CH$_3$O on acac-precovered Rh(111) (1.9 acac/nm²), 1.57 nm² cell, acac: acetylacetonate by r2SCAN+rVV10//rev-vdW-DF2 (remark: the same calculation in rev-vdW-DF2 missed its lab check on clean surfaces; the slab's lower magnetic state isn't used; the clean surface's cell may differ in width) => weakening of adsorption relative to the clean surface (positive if weaker) 0.00 eV
Mo(PhEt)2 adsorbed on Mo(321) precovered with 9.0 NH per nm², 1.67 nm² cell, PhEt: ethylbenzene by RPBE//rev-vdW-DF2 (remark: the same calculation in rev-vdW-DF2 missed its lab check on clean surfaces; an adsorbate's ring lies on the surface, and has nearly left its metal; the search may have missed a lower arrangement of the layer; it binds differently on the clean surface) => weakening of adsorption relative to the clean surface (positive if weaker) 3.27 eV